crystal; case; functional; remark; principal ¹¹B hyperfine coupling constant of smallest magnitude [MHz]; intermediate-magnitude principal value of A(¹¹B) [MHz]; boron-11 HFC principal value (largest in magnitude) [MHz]; core polarisation term of the ¹¹B isotropic HFCC [MHz]
cubic boron nitride; Si–O defect pair (SiB–ON), charge +1, spin 1/2, about Cs symmetry, nucleus: B with 4 N at 1.53 to 1.57 Å, 2.51 Å from the atom with the most spin, mean of 2 alike; hybrid DFT (HSE06); "this charge is never the stable one; in a test radical the isotropic part was over 25% off the all-electron value"; 9.91; 10.9; 13.3; 0.00